{"formula": "alpha-Al2O3", "sg": "R-3c", "case": "Zn on Al's site next to a vacancy of O, charge +2, spin 1/2, about C1 symmetry, nucleus: O with 4 Al at 1.87 to 1.96 Å, 3.77 Å from the atom with the most spin", "xc": "r2SCAN on HSE06 geometries", "e²qQ/h for ¹⁷O [MHz]": 2.33, "site spin magnetisation (Voronoi-cell integration) [electrons]": 0.028}
{"formula": "m-hafnium dioxide", "case": "complex formed by a F-on-O substitution and a Lu-on-Hf substitution (F_O–Lu_Hf), charge +1, spin 1/2, on the O site with 3 Hf at a mean 2.08 Å, about C1 symmetry, nucleus: O with 3 Hf at 2.04 to 2.16 Å, 2.83 Å from the atom with the most spin", "xc": "r2SCAN on HSE06 geometries", "e²qQ/h for ¹⁷O [MHz]": -1.02, "site spin magnetisation (Voronoi-cell integration) [electrons]": 0.049}